Calculated properties

Calculations on ilmenite-type O3SnZn with r²SCAN yield a cell volume per atom of 11.4 Å³/atom.
Calculations on S4Sn3Sr (#6) with r²SCAN yield a net magnetization of 0.00 Bohr magnetons per atom.
Calculations on CuInZr (#216) with derived from the RPA on a second structure type (on r2SCAN's orbitals) yield a magnitude of the RPA energy difference from the ZrBeSi-type phase of 11 meV per atom.
With r²SCAN, we obtain for Fe6Zn (#166) a maximum local magnetic moment of 2.82 Bohr magnetons, a saturation magnetisation μ_0M_s of 2.16 T, a modulus of the electron spin polarization P(EF) of 43 % and a magnetic energy difference ΔE = E_other − EFM (lowest-energy other order) of 66 meV per magnetic atom.
Calculations on B4Ca2Rh5(133) (#69) with r²SCAN yield a surface energy σ of 1.86 J/m^2.
Calculations on DyPt2Si2(103) (#139) with r²SCAN yield a surface energy σ of 1.23 J/m^2.
With the RPA on formation and cohesion (on r2SCAN's orbitals), we obtain for Ca2Cu6P5 (#139) a RPA atomization energy per atom of 3.52 eV per atom and a RPA formation energy of -0.489 eV per atom.
With r²SCAN, we obtain for HfSiW(102) (#62) a surface energy σ of 2.82 J/m^2.
With r²SCAN, we obtain for AlBCaO4 (#37) a density ρ of 2.61 g/cc, a decomposition energy (negative if stable) of 10 meV per atom and a cohesive energy Ec of 6.46 eV per atom.
With r2SCAN+rVV10, we obtain for Cd2Te3Zn(22-1) (#9) a surface energy σ of 0.49 J/m^2.
Calculations on CaHfS3 (#62) with derived from r2SCAN and from the RPA on formation and cohesion (on r2SCAN's orbitals) yield a formation energy difference (RPA − DFT) of 0.041 eV per atom.
With r2SCAN+U, we obtain for CuGd3O6 (#36) a ΔEf of -2.96 eV per atom.
With r²SCAN, we obtain for Br6Rb2W (#225) a density ρ of 4.64 g/cc, a decomposition energy (negative if stable) of -43 meV per atom and a cohesive energy Ec of 3.21 eV per atom.
Calculations on ilmenite-type O3TiZn (#148) with the RPA on formation and cohesion (on r2SCAN's orbitals) (remark: from hcp Ti) yield a RPA formation energy of -2.62 eV per atom. In experiments on it, the formation enthalpy is -309.1 kcal/mol (298 K).
Calculations on Zr7Ir3 (P63mc) with r²SCAN yield a density ρ of 9.52 g/cc, a decomposition energy (negative if stable) of 28 meV per atom, a cohesive energy Ec of 6.78 eV per atom and a DOS at EF of 0.85 per eV per atom.
With r²SCAN, we obtain for YMn4Al8 (I4/mmm) a maximum local magnetic moment of 2.74 Bohr magnetons, a saturation magnetisation μ_0M_s of 0.00 T, a modulus of the electron spin polarization P(EF) of 0.00 % and a magnetic energy difference ΔE = E_other − EFM (lowest-energy other order) of -20 meV per magnetic atom.